According to r2SCAN+rVV10, zirconium niobium oxide (ZrNb2O7) (space group Pmmm, #47) has a cell volume per atom of 12.2 A^3/atom.